- MnPdCoNi5 (Amm2): PBEsol volume 11.3 Å^3/atom
- L12 Ni3Ge, Pt substitutional on Ge (Pt_Ge), 1 in 8: r²SCAN average DOS within approximately ±0.4 eV of the Fermi level 0.932 states/eV per atom
- Ti5Co (P6_3/mmc): PBEsol bulk modulus 132 GPa
- ordered Sc0.4In0.6N (R3m): HSE06 volume 15.0 Å^3/atom
- In5Ga2AlN8 (P3m1), neutral Ga vacancy (site 2 of 2), 48-atom cell, from the pure elements: PBEsol defect formation energy 6.86 eV
- Ga8P5Sb3 (R3), neutral P vacancy (site 2 of 3), 32-atom cell, from the pure elements: r2SCAN+SOC (remark: doubtful: it includes the strain energy of another functional's geometry) defect formation energy 1.56 eV
- Y3Al4Ge2 (P31m), Ga substitutional on Ge (Ga_Ge), 1 in 6: r2SCAN+SOC (remark: doubtful: it includes the strain energy of another functional's geometry) ΔE_sub 0.21 eV
- CaZnSbH (R-3m): HISS+SOC calculated lowest direct band-gap energy E_dir 2.259 eV, hole eff. mass (directional harmonic avg.) 0.175 m0
- LaIrSn (P31m), In substitutional on Sn (In_Sn), 1 in 9: HSE06 average DOS within approximately ±0.4 eV of the Fermi level 0.474 states/eV per atom
- Ti2Ga5 (P4/mbm), neutral Ga-on-Ti antisite, 42-atom cell: HSE06 average DOS within approximately ±0.4 eV of the Fermi level 0.382 states/eV per atom
- Zr2B (R3m), (11-20)-oriented surface, 9.5 Å film: LDA (remark: doubtful: it includes the strain energy of another functional's geometry) surface energy 2.33 J m⁻²
- CrCu8 (I4/mmm), (0 0 1)-oriented surface, 3.6 Å film: MACE-MPA-0 (machine-learned potential) surface energy 1.41 J m⁻²